Q: What does LAK on r2SCAN geometries give for SiGe (F-43m) with Zn replacing 3.12% of the Ge atoms (7.3×10²⁰ cm⁻³) (non-SOC calculation, ordered alloy host at its undoped r2SCAN lattice constants, periodic neutral impurity array) (remark: not checked against measurements)?
A: The Fermi level penetration into the valence band (rigid bands of the pure host, same hole density) is 0.442 eV and the rigid-band density of states at the Fermi level of the undoped host at the same hole concentration is 5.6e+21 per eV per cm³.